Computed values

Cu3Al [P4/mmm], neutral Cu-on-Al antisite, 32-atom cell
functional: GGA-PBE
average outward displacement of the defect's nearest neighbors: -0.008 angstrom
largest host-atom relaxation distance: 0.016 angstrom

Si5C3 [Pm], neutral Si vacancy (site 2 of 5), 32 atoms/cell
functional: GGA-PBEsol
electronic DOS in a window of about ±0.4 eV centered on the Fermi energy: 0.193 states/eV per atom

(1 0 0) ZrTiSi2 surface [Pmn21], 5.6 Å slab
functional: PET-OMAD-S (machine-learned potential)
surface energy σ: 2.02 J m⁻²

V2SnMoO8 [Immm]
functional: LAK
remark: doubtful: it includes the strain energy of another functional's geometry
mixing energy relative to V3MoO8 and Sn3MoO8 in the Immm structure: -11.10 meV per atom

ScAlBr4Cl2 [P-1]
functional: GGA-PBE
E_form: -1.49 eV atom⁻¹

In2SeS [R3m], freestanding sheet, 3L
functional: PBE+D3(BJ)
calculated band gap: 0.92 eV

ReSSe [P-1], sheet, 1 layer
functional: rev-vdW-DF2
EA: 4.04 eV

Pt2CuAl6 [P-3m1], neutral Cu vacancy, 36-atom host supercell, chemical potentials taken from the elemental phases
functional: AM05
remark: doubtful: it includes the strain energy of another functional's geometry
energy of formation: 1.56 eV